compound & symmetry & method & ρλ product along the least favorable axis [×10⁻¹⁶ Ω m²] \\
\hline
RbNa$_{6}$Hg$_{4}$ & P$\bar{6}$m2, no. 187 & r2SCAN & 41.7 \\